Calculated properties

r²SCAN molecular dynamics gives one impact of a neutral 50 eV Ar atom on bare Si(100), with buckled dimers (p(2×2)) (incident along the normal, aimed at a point 0.1 Å from the highest Si atom, on a line that passes 0.10 Å from Si at the top and 1.82 Å from Si 1.4 Å below the top, slab at 0 K, depths below the host's highest atom, negative above it) (remark: one trajectory, not a mean) a rise in potential energy 33.1 fs into the simulation of 4.93 eV, a rise in potential energy 65.4 fs into the simulation of 15.38 eV, a rise in potential energy 148.3 fs into the simulation of 24.97 eV, a rise in potential energy 226.3 fs into the simulation of 20.42 eV, a rise in potential energy 283.3 fs into the simulation of 17.65 eV and a rise in potential energy 337.3 fs into the simulation of 17.21 eV. r²SCAN molecular dynamics predicts that the recoil ejection of SiHF from the surface of H-terminated Si$_{0.5}$Ge$_{0.5}$(100)-(2×1) (one H per dimer atom) after addition of 0.8 HF per nm² (7.019 eV of recoil energy imparted along the outward normal to the entire SiHF moiety, attached via 2 Si–Si bonds with its Si lying 1.47 Å beneath the topmost atom, 1.22 nm² simulation cell, 0 K, single run) has a rise in potential energy 151.3 fs into the simulation of 5.04 eV. r²SCAN molecular dynamics gives one impact of a neutral 25 eV Ar atom on bare monoclinic HfO2(-111) (incident along the normal, on a line that passes 0.80 Å from O 1.2 Å below the top and 1.59 Å from Hf 1.2 Å below the top, slab at 0 K, depths below the host's highest atom, negative above it) (remark: one trajectory, not a mean) a rise in potential energy 218 fs into the simulation of 9.45 eV and a rise in potential energy 260 fs into the simulation of 8.72 eV. r²SCAN molecular dynamics gives one impact of a neutral 4 eV Xe atom on clean Pt(111) surface (target at 0 K, bombarded at 45° to the normal, line of incidence 0.88 and 1.29 Å from two Pt atoms in the top surface plane, depth zero at the highest host atom, negative on the vacuum side) (remark: one trajectory, not a mean) a rise in potential energy 1.3 fs into the simulation of -0.07 eV, a rise in potential energy 27.2 fs into the simulation of -0.10 eV, a rise in potential energy 53.6 fs into the simulation of -0.11 eV, a rise in potential energy 80.2 fs into the simulation of 0.02 eV, a rise in potential energy 107.6 fs into the simulation of 0.49 eV and a rise in potential energy 137.2 fs into the simulation of 1.49 eV. r²SCAN molecular dynamics gives one impact of a neutral 50 eV Ar atom on clean W(110) surface (incidence along the surface normal, impact parameter 0.87 Å with respect to first-layer W and 0.84 Å with respect to W at 2.1 Å depth, surface temperature 0 K, depth counted downward from the top host atom) (remark: one trajectory, not a mean) a rise in potential energy 0.8 fs into the simulation of -0.03 eV, a rise in potential energy 5 fs into the simulation of 0.00 eV, a rise in potential energy 9.2 fs into the simulation of 0.22 eV, a rise in potential energy 13.4 fs into the simulation of 1.28 eV, a rise in potential energy 17.7 fs into the simulation of 8.12 eV and a rise in potential energy 22.9 fs into the simulation of 29.31 eV. r²SCAN molecular dynamics predicts that the recoil ejection of Cu from the surface of clean Cu(100) surface (outermost Cu atom (8 Cu–Cu bonds to the surface) given a recoil energy of 5.133 eV along the outward normal, 1.01 nm² cell, 0 K, single trajectory) (remark: may be off, as the trajectory didn't conserve energy well) has a rise in potential energy 139.58 fs into the simulation of 4.54 eV and a rise in potential energy 175.45 fs into the simulation of 4.71 eV. r²SCAN molecular dynamics gives one impact of a neutral 25 eV Cl atom on clean Ru(0001) surface (impact along the surface normal, target point offset 0.1 Å from the highest Ru, initial lateral distances 0.10 Å to top Ru and 1.48 Å to subsurface Ru (2.0 Å deep), substrate temperature 0 K, depths referenced to the highest host atom, positive inward) (remark: one trajectory, not a mean) a rise in potential energy 0.7 fs into the simulation of -1.77 eV, a rise in potential energy 5.9 fs into the simulation of -2.85 eV, a rise in potential energy 11 fs into the simulation of -3.23 eV, a rise in potential energy 16.4 fs into the simulation of 8.08 eV, a rise in potential energy 19.6 fs into the simulation of 18.45 eV and a rise in potential energy 29.2 fs into the simulation of 0.04 eV. r²SCAN molecular dynamics predicts that the recoil ejection of N from the surface of bare β-Si3N4(10-10) (kick along the outward normal to the N atom, which has 2 N-Si bonds to the surface and is outermost, 1.32 nm² cell at 0 K, one trajectory after a recoil of 10.2 eV) has a rise in potential energy 60.62 fs into the simulation of 8.25 eV. r²SCAN molecular dynamics predicts that the recoil ejection of H from the surface of (110)-oriented molybdenum with 4.8 × 10¹⁴ hydrogen atoms/cm² added to its bare surface (outermost surface H, 3-fold coordinated to Mo, one run after a 3.246 eV kick straight out along the normal, lateral cell area 0.84 nm², 0 K) has a rise in potential energy 2.22 fs into the simulation of 0.51 eV, a rise in potential energy 4.79 fs into the simulation of 1.51 eV, a rise in potential energy 7.56 fs into the simulation of 2.31 eV, a rise in potential energy 12.47 fs into the simulation of 2.84 eV and a rise in potential energy 19.79 fs into the simulation of 3.04 eV. r²SCAN molecular dynamics gives one impact of a neutral 36 eV Ar atom on (0001) face of graphite (launched straight down at a 0 K slab, toward a spot 0.1 Å from the middle of the widest space between top atoms, on a line 1.32 Å from one top C and 1.36 Å from a second, depths counted down from the highest host atom, negative values lying above it) (remark: one trajectory, not a mean) a rise in potential energy 59.1 fs into the simulation of 13.95 eV, a rise in potential energy 76.5 fs into the simulation of 14.85 eV, a rise in potential energy 92.1 fs into the simulation of 19.05 eV, a rise in potential energy 107.7 fs into the simulation of 15.81 eV, a rise in potential energy 148.7 fs into the simulation of 12.18 eV and a rise in potential energy 189.8 fs into the simulation of 13.76 eV. r²SCAN molecular dynamics predicts that the recoil ejection of Si(OH)2 from the surface of α-quartz SiO2(0001) with 9.7 geminal silanols per nm² (Si(OH)$_{2}$ launched as a whole with 17.04 eV along the outward normal, its Si having 2 bonds to surface O and lying 1.00 Å below the outermost atom, 1.44 nm² surface cell, T = 0 K, single trajectory) (remark: may be off, as the trajectory didn't conserve energy well) has a rise in potential energy 7.45 fs into the simulation of 2.46 eV, a rise in potential energy 16.48 fs into the simulation of 5.91 eV, a rise in potential energy 26.6 fs into the simulation of 8.84 eV, a rise in potential energy 42.45 fs into the simulation of 11.35 eV, a rise in potential energy 72.28 fs into the simulation of 12.53 eV and a rise in potential energy 119.58 fs into the simulation of 11.85 eV.